Computed values

At the DFT-r2SCAN level, Zn3Pt (I4/mmm) shows a bulk modulus of 151 GPa. According to DFT-r2SCAN, Li6O2Te (Pnma) has a bulk modulus of 48 GPa. At the DFT-r2SCAN level, GaMg2CuSe4 (I-42m) shows a bulk modulus of 58 GPa. At the DFT-r2SCAN level, Rb3AsSe4 (Pnma) shows a bulk modulus of 14 GPa. At the DFT-r2SCAN level, Ni9Nb2Ta (I4/mmm) shows a bulk modulus of 234 GPa. According to DFT-r2SCAN, MgK2O2 (Ibam) has a bulk modulus of 50 GPa. According to DFT-r2SCAN, MoAl7Ag7RbF32 (P1) has a bulk modulus of 48 GPa. At the r²SCAN+rVV10 level, Bi3Y2Ba2 (R-3m) shows a bulk modulus of 23 GPa.